1. a-Ga-Zn-O (cation ratio Ga:Zn = 5:1), Ga atom (neighbours O at 1.90, 1.95, 1.96, 2.00, 2.02 and 2.05 Å; nearest metal Ga at 2.78 Å; 4.7 Å from the defect) at an O vacancy holding one H (charge 0; as H on metal; the missing O was bonded to 3 Ga; nearest metals Ga at 1.6 Å, Ga at 1.8 Å, Ga at 2.3 Å, Ga at 3.4 Å and Ga at 3.5 Å): r²SCAN (remark: not checked against measurements; a learned potential made the glass; this method's Ga and In couplings were 30 to 70% too small in two measured radicals; the isotropic part lacks core polarization; this form is never the stable one in HSE06) isotropic component of the ⁶⁹Ga hyperfine coupling tensor 70.9 MHz, smallest-magnitude principal value of the ⁶⁹Ga hyperfine tensor 68.2 MHz, gallium-69 principal hyperfine parameter A of intermediate magnitude 68.3 MHz, largest-magnitude principal component of the gallium-69 hyperfine interaction 76.4 MHz